First-principles data

amorphous In-Ga-Zn oxide (In:Ga:Zn = 1:1:4), O atom (neighbours Zn at 1.89 Å (which has 4 O), Zn at 1.94 Å (4 O), Zn at 1.95 Å (4 O)), defect-free, quenched sample 6, 1 eV broadening, energy scale calibrated to ZnO's measured peak
functional: r2SCAN with half a core hole
remark: such values missed their lab check; a learned potential made the glass
X-ray absorption onset E_onset at the O K edge (0.25 Mb criterion): 531.66 eV
normalized first moment of the O K-edge XAS spectrum over 528–548 eV: 538.80 eV
O K-edge XAS peak position (1st of 4 peaks): 534.3 eV
O K-edge XAS peak position (peak 2 of 4): 536.0 eV
O K-edge absorption peak energy (3rd of 4 peaks): 540.8 eV
O K-edge NEXAFS peak position (4th of 4): 546.5 eV